Calculated properties

Mg2MnAl2N5 [C2, monoclinic] by r2SCAN+rVV10 => mean atomic volume 11.2 A^3/atom